{"compound": "Mg₂SiO₄", "space_group": "Fddd, #70", "method": "DFT (LDA)", "remark": "doubtful: it includes the strain energy of another functional's geometry", "formation energy [eV/atom]": -3.1, "measured": "Mg2SiO4 (Pnma): formation enthalpy -2174 kJ/mol (298 K)"}
{"compound": "In₅GaAs₄Sb₂", "space_group": "C222, #21", "method": "DFT (LDA)", "formation energy [eV/atom]": -0.2}
{"compound": "YLiSTe", "space_group": "R3̄m, #166", "method": "DFT (LDA)", "formation energy [eV/atom]": -1.6}
{"compound": "RbLiMgS₂", "space_group": "I4̄m2, #119", "method": "DFT-PBEsol", "formation energy [eV/atom]": -1.4}